Computed values

formula & symmetry & case & method & remark & result \\
\hline
columbite magnesium niobate & - & Pm-for-Mg substitution & r²SCAN with HSE06 band edges & further charges may be stable; 4f levels left out & donor level (+1/0) above E$_{v}$ 4.36 eV; donor level (+1/0) below E$_{c}$ 0.84 eV \\
Al2GeS & I-42d & (101) surface, ending in half a plane of Al over S, Al and Ge, from the bulk band edges & DFT (r2SCAN) & - & electron affinity 3.58 eV \\
gallium antimonate & Cmmm, No. 65 & (010) surface, O-terminated, with GaSbO$_{2}$ beneath, from the bulk band edges & DFT (r2SCAN) & - & ionization energy 8.18 eV \\
Cu2MgSiS4 & I-42m & Mg vacancy, in the growth that favours it most & r²SCAN with HSE06 band edges & - & ΔH$_{f}$ (E$_{F}$ = E$_{VBM}$ + E$_{g}$/2) 0.46 eV \\